DFT results

## In₄Y₂O₉ (space group P6₃cm)
a learned potential results
height above the crystal of the lowest other structure that a search finds, as a learned potential, and not DFT, relaxes both: -5 meV per atom